Simulation summary

formula & space group & system & theory & remark & result \\
\hline
wurtzite GaN & P63mc & Li on Ga's site next to Zn on Ga's site, net spin 1 μB at charge -2 and 0 μB at charge -3 & hybrid DFT (HSE06) & the pair isn't bound at some charges & mass-weighted structural difference ΔQ = (Σ mi ΔR_i²)^½ between charge states -2 and -3 1.76 amu^½ Å; peak atomic displacement for the -2/-3 charge-state pair 0.16 Å \\
h-boron nitride & - & C substitutional on N, spin state with total moment 0 μB for defect charge +1 and 1 μB for defect charge 0 & HISS & - & mass-weighted structural difference ΔQ = (Σ mi ΔR_i²)^½ between charge states +1 and 0 0.65 amu^½ Å; peak atomic displacement for the +1/0 charge-state pair 0.05 Å \\
monoclinic HfO2 & P21/c & W on Hf's site next to interstitial H, net spin 0 μB at charge +3 and 1 μB at charge +2 & DFT (r2SCAN) & the pair isn't bound at some charges & mass-weighted structural difference ΔQ = (Σ mi ΔR_i²)^½ between charge states +3 and +2 1.51 amu^½ Å; peak atomic displacement for the +3/+2 charge-state pair 0.12 Å \\
near-interface V_O in an Al2O3/SiO2/Si(001) heterostructure & - & interface no. 4, lower (001) face of Si/amorphous SiO2, 2.6 Å from the interface into the SiO2, site coordinated by 2 Si & hybrid DFT (HSE06) & one site in one model; one charge is only metastable; the defect moves or rebonds away from this site; this method missed its lab check; includes rebonding & mass-weighted atomic displacement on charge capture or emission, ΔQ (+1/0) 13.9 amu^½ Å \\
zinc-blende gallium arsenide & - & interstitial W atom, spin state with total moment 3 μB for defect charge +3 and 2 μB for defect charge +2 & DFT (r2SCAN) & one charge would lose its carrier to a band & mass-weighted structural difference ΔQ = (Σ mi ΔR_i²)^½ between charge states +3 and +2 2.33 amu^½ Å; peak atomic displacement for the +3/+2 charge-state pair 0.11 Å \\
sapphire (alumina) & - & interstitial W atom, spin state with total moment 1 μB for defect charge +1 and 0 μB for defect charge 0 & DFT (r2SCAN) & - & mass-weighted structural difference ΔQ = (Σ mi ΔR_i²)^½ between charge states +1 and 0 1.01 amu^½ Å; peak atomic displacement for the +1/0 charge-state pair 0.06 Å \\
alpha-quartz silica & No. 154 & Mg substitutional on Si adjacent to a P substitutional on Si, spin state with total moment 1 μB for defect charge 0 and 0 μB for defect charge -1 & hybrid DFT (HSE06) & - & mass-weighted structural difference ΔQ = (Σ mi ΔR_i²)^½ between charge states 0 and -1 2.75 amu^½ Å; peak atomic displacement for the 0/-1 charge-state pair 0.22 Å \\
interstitial C near the interface of SiO2 on the polar faces of 4H-SiC (model 3) & - & 0.6 Å into the amorphous SiO2 from interface 2, the C face, (000-1), of 4H-SiC against SiO2, bonded to 1 C + 1 O at charge +2, bonded to 1 C + 1 H + 1 O + 1 Si at charge -2 & hybrid DFT (HSE06) & one site in one model; one charge is only metastable; includes a wider rearrangement of the stack; the defect moves or rebonds away from this site; this method missed its lab check; includes rebonding & mass-weighted atomic displacement on charge capture or emission, ΔQ (0/-2) 17.8 amu^½ Å \\
4H-silicon carbide & - & vanadium substitutional on Si adjacent to a Si monovacancy, on a hexagonal Si lattice site and a quasi-cubic Si lattice site, respectively, total spin moment 1 μB in the -2 charge state and 0 μB in the -3 charge state & DD-r²SCAN & the spin is unsure; may be a broken-symmetry spin state & mass-weighted structural difference ΔQ = (Σ mi ΔR_i²)^½ between charge states -2 and -3 1.02 amu^½ Å; peak atomic displacement for the -2/-3 charge-state pair 0.11 Å \\
diamond cubic silicon & No. 227 & substitutional N adjacent to substitutional S, spin state with total moment 0 μB for defect charge +1 and 1 μB for defect charge 0 & DFT (r2SCAN) & depends on the cell's size & mass-weighted structural difference ΔQ = (Σ mi ΔR_i²)^½ between charge states +1 and 0 0.43 amu^½ Å; peak atomic displacement for the +1/0 charge-state pair 0.02 Å \\
hexagonal La2O3 & P-3m1 & Fe on La's site, net spin 6 μB at charge +1 and 5 μB at charge 0 & DD-r²SCAN & - & mass-weighted structural difference ΔQ = (Σ mi ΔR_i²)^½ between charge states +1 and 0 3.54 amu^½ Å; peak atomic displacement for the +1/0 charge-state pair 0.22 Å \\
cubic yttrium oxide & No. 206 & interstitial O, spin state with total moment 1 μB for defect charge -1 and 0 μB for defect charge -2 & hybrid DFT (HSE06) & one charge is never the lowest (negative U) & mass-weighted structural difference ΔQ = (Σ mi ΔR_i²)^½ between charge states -1 and -2 3.20 amu^½ Å; peak atomic displacement for the -1/-2 charge-state pair 0.18 Å \\